[RPBE on r²SCAN geometries] tetragonal molybdenum nitride (Mo₂N) (I4₁/amd), diffusion of interstitial tungsten (remark: not checked against measurements; the host's order may not be its lowest; the perfect host can distort, which makes this less sure; the ideal crystal is unstable in this method; a lower, rearranged form of the interstitial may be missing): energy of the true interstitial above the lowest form, where it takes a host atom's site = 0.29 eV
[optB86b-vdW on r²SCAN geometries] V2N (P-31m), W migration by the interstitial mechanism (remark: not checked against measurements): energy of the true interstitial above the lowest form, where it takes a host atom's site = 0.65 eV